Calculated properties

Within DFT-r2SCAN, Sn on Ga's site near the interface of amorphous Al2O3 on amorphous InGaZnO4 (2.5 Å into the amorphous InGaZnO4 from interface 2, at a site bonded to 4 O) (remark: one site in one model; shallow levels aren't counted) is found to have a stable charge q between the valence and conduction band edges of a-InGaZnO₄ of 1 e.
Within DFT-r2SCAN, Sn on Ga's site with added H near the interface of amorphous HfO2 on amorphous InGaZnO4 (2.4 Å into the amorphous InGaZnO4 from interface 2) (remark: one site in one model; shallow levels aren't counted) is found to have a stable charge q between the valence and conduction band edges of a-InGaZnO₄ of 2 e.
Within DFT-r2SCAN, Ga on Si's site near the interface of amorphous SiO2 on amorphous InGaZnO4 (1.8 Å into the amorphous SiO2 from interface 2, at a site bonded to 4 O) (remark: one site in one model; shallow levels aren't counted) is found to have a stable charge q between the valence and conduction band edges of a-InGaZnO₄ of -1 e.